{"compound": "In7NAs6", "space_group": "R3m", "system": "on the lattice of In7NP6", "method": "r2SCAN meta-GGA", "mean density of states in a window of roughly ±0.4 eV centred on EF [states/eV per atom]": 0.056}
{"compound": "Hf4MnRu", "space_group": "Pmmn", "method": "r2SCAN meta-GGA", "mean density of states in a window of roughly ±0.4 eV centred on EF [states/eV per atom]": 0.568}
{"compound": "TaMoSi2C4", "space_group": "P3m1", "system": "P3m1 order with 10% unlike pairs", "method": "OFR2", "mean density of states in a window of roughly ±0.4 eV centred on EF [states/eV per atom]": 0.373}
{"compound": "orthorhombic TaMoN₂", "space_group": "Pmm2", "system": "ordered, space group Pmm2, 33% unlike pairs", "method": "DFT-LDA", "mean density of states in a window of roughly ±0.4 eV centred on EF [states/eV per atom]": 0.398}
{"compound": "monoclinic TiMo₃SSe₇", "space_group": "Cm", "system": "at 2 gigapascals", "method": "mBEEF", "mean density of states in a window of roughly ±0.4 eV centred on EF [states/eV per atom]": 0.313}
{"compound": "orthorhombic In₇Pb₅", "space_group": "Pmm2", "system": "ε_biax = +2.25% in the (001) plane", "method": "r2SCAN meta-GGA", "mean density of states in a window of roughly ±0.4 eV centred on EF [states/eV per atom]": 0.471, "mean in-plane stress σ∥ (positive = tensile) [GPa]": 0.636}
{"compound": "LaFeIrSi2", "space_group": "F222", "system": "F222 order", "method": "DFT (PBEsol)", "mean density of states in a window of roughly ±0.4 eV centred on EF [states/eV per atom]": 0.539, "energy relative to the I4̄m2 ordering [meV/atom]": -6.319}
{"compound": "monoclinic Co₃Ni₅B₈", "space_group": "Cm", "method": "DFT (PBEsol)", "remark": "doubtful: the average over energy may be far from the value at the Fermi level itself, and can even change the other way", "mean density of states in a window of roughly ±0.4 eV centred on EF [states/eV per atom]": 0.491}
{"compound": "tetragonal Cr₃Pt₁₂Al", "space_group": "P4/mmm", "method": "WC", "mean density of states in a window of roughly ±0.4 eV centred on EF [states/eV per atom]": 0.966, "degree of spin polarisation around EF [%]": 51.90, "maximum site-projected spin moment [μB]": 2.633}
{"compound": "Be8HfZr3", "space_group": "Fmmm", "method": "DFT-LDA", "mean density of states in a window of roughly ±0.4 eV centred on EF [states/eV per atom]": 0.693}
{"compound": "rhombohedral Bi₄S₃", "space_group": "R3̄m", "method": "r2SCAN-L", "mean density of states in a window of roughly ±0.4 eV centred on EF [states/eV per atom]": 0.150}
{"compound": "hexagonal WSn₃S₄Te₄", "space_group": "P6̄m2", "system": "at the lattice parameters of WMo₃S₄Te₄", "method": "v2-sregTM", "mean density of states in a window of roughly ±0.4 eV centred on EF [states/eV per atom]": 0.428}
{"compound": "HfPdMn", "space_group": "I4mm", "method": "r2SCAN meta-GGA", "mean density of states in a window of roughly ±0.4 eV centred on EF [states/eV per atom]": 0.528, "G_VRH [GPa]": 57.72, "VRH Young's modulus [GPa]": 150.8, "maximum site-projected spin moment [μB]": 3.843, "Hill-averaged Poisson ratio": 0.306, "polycrystalline longitudinal sound velocity [km/s]": 4.315}
{"compound": "monoclinic Ag₂As₂S₇", "space_group": "C2/m", "system": "at the lattice parameters of Ag₂P₂S₇", "method": "HSE06 hybrid DFT", "mean density of states in a window of roughly ±0.4 eV centred on EF [states/eV per atom]": 0.317}
{"compound": "tetragonal ordered ScIr₂Sn₀.₅Ge₀.₅", "space_group": "P4/nmm", "method": "r2SCAN meta-GGA", "remark": "doubtful", "mean density of states in a window of roughly ±0.4 eV centred on EF [states/eV per atom]": 0.174}
{"compound": "cubic TeSe₂", "space_group": "Pa3̄", "method": "rev-vdW-DF2", "mean density of states in a window of roughly ±0.4 eV centred on EF [states/eV per atom]": 0.439, "ΔE relative to P41212 [meV/atom]": 39.45}
{"compound": "Ag12CuIn3", "space_group": "P4/mmm", "system": "+2.4% uniaxial strain along [110]", "method": "r2SCAN meta-GGA", "mean density of states in a window of roughly ±0.4 eV centred on EF [states/eV per atom]": 0.278, "stress along the uniaxial loading direction (positive for tension) [GPa]": 1.587}
{"compound": "Y3Cu3AlIn2", "space_group": "Amm2", "system": "Amm2 order with 67% unlike pairs", "method": "r2SCAN meta-GGA", "mean density of states in a window of roughly ±0.4 eV centred on EF [states/eV per atom]": 0.481}
{"compound": "Cd5NiO6", "space_group": "P31m", "method": "r2SCAN meta-GGA", "mean density of states in a window of roughly ±0.4 eV centred on EF [states/eV per atom]": 0.207, "degree of spin polarisation around EF [%]": -81.37, "maximum site-projected spin moment [μB]": 1.735}
{"compound": "Ta4CrFe3", "space_group": "I4/mmm", "system": "I4/mmm order with 42% unlike pairs", "method": "DFT (PBEsol)", "mean density of states in a window of roughly ±0.4 eV centred on EF [states/eV per atom]": 0.798, "degree of spin polarisation around EF [%]": 39.19, "maximum site-projected spin moment [μB]": 1.003, "energy relative to the P4/mmm ordering [meV/atom]": -4.386}
{"compound": "ScRhPb", "space_group": "Pnma", "method": "rVV10", "mean density of states in a window of roughly ±0.4 eV centred on EF [states/eV per atom]": 0.569}
{"compound": "monoclinic ordered Sc₃Sn₀.₅Ge₀.₅S₂", "space_group": "C2/m", "system": "+2% [010] uniaxial strain", "method": "HISS", "mean density of states in a window of roughly ±0.4 eV centred on EF [states/eV per atom]": 0.381}
{"compound": "tetragonal TaTcIrAl", "space_group": "P4/nmm", "method": "MS1", "remark": "doubtful", "mean density of states in a window of roughly ±0.4 eV centred on EF [states/eV per atom]": 0.234}
{"compound": "Hf3SnC2", "space_group": "P63/mmc", "method": "r2SCAN meta-GGA", "mean density of states in a window of roughly ±0.4 eV centred on EF [states/eV per atom]": 0.240}
{"compound": "orthorhombic MnFe₈Ni₃", "space_group": "Pmmm", "system": "at 2.5 gigapascals", "method": "r2SCAN meta-GGA", "mean density of states in a window of roughly ±0.4 eV centred on EF [states/eV per atom]": 0.642, "degree of spin polarisation around EF [%]": -55.12, "maximum site-projected spin moment [μB]": 3.490}
{"compound": "rhombohedral Pb₃Si₁₃", "space_group": "R3m", "system": "+1.5% [0001] uniaxial strain", "method": "DFT (PBEsol)", "mean density of states in a window of roughly ±0.4 eV centred on EF [states/eV per atom]": 0.194, "ΔE vs. the undeformed cell [meV/atom]": 1.855, "stress along the uniaxial loading direction (positive for tension) [GPa]": 1.601}
{"compound": "orthorhombic W₂IrRh₃Al₂", "space_group": "Cmcm", "method": "AM05", "mean density of states in a window of roughly ±0.4 eV centred on EF [states/eV per atom]": 0.357}
{"compound": "orthorhombic Ti₂Co₃NiAl₁₀", "space_group": "Amm2", "system": "-1.6% [010] uniaxial strain", "method": "DFT (PBEsol)", "mean density of states in a window of roughly ±0.4 eV centred on EF [states/eV per atom]": 0.447, "ΔE vs. the undeformed cell [meV/atom]": 2.754, "stress along the uniaxial loading direction (positive for tension) [GPa]": -4.276}
{"compound": "monoclinic Ga₂Al₃O₈", "space_group": "C2/m", "system": "-1.5% [100] uniaxial strain", "method": "r2SCAN meta-GGA", "mean density of states in a window of roughly ±0.4 eV centred on EF [states/eV per atom]": 0.375, "ΔE vs. the undeformed cell [meV/atom]": 1.539, "stress along the uniaxial loading direction (positive for tension) [GPa]": -3.241}
{"compound": "trigonal HfMo₃Cr₂N₆", "space_group": "P3m1", "method": "optB88-vdW", "mean density of states in a window of roughly ±0.4 eV centred on EF [states/eV per atom]": 0.572}
{"compound": "monoclinic ordered LaZnSi₀.₂₅Ge₀.₇₅", "space_group": "C2", "method": "SG4", "mean density of states in a window of roughly ±0.4 eV centred on EF [states/eV per atom]": 0.551}
{"compound": "MoNi9As2", "space_group": "P4/mmm", "method": "v2-sregTM", "mean density of states in a window of roughly ±0.4 eV centred on EF [states/eV per atom]": 1.029}